Computed values

CsYZnSe3 (space group Cmcm), N substituting for Se (4-fold site), 1 in 18; r2SCAN+D3(BJ)-ATM (remark: doubtful: it includes the strain energy of another functional's geometry); energy of substitution: 3.42 eV
stannite Cu₂SiTe₄Zn (space group I4̄2m), Mo_Si, sublattice concentration 1/5; r2SCAN; energy of substitution: 1.05 eV
ilmenite NiTiO3 (space group R-3), F substituting for O, 1 in 24; PBEsol (remark: not the ground state); energy of substitution: -0.28 eV
KLaO₆Ta₂ (space group Fm3̄m), Ca_K, sublattice concentration 1/4; r2SCAN+rVV10+SOC; energy of substitution: 0.09 eV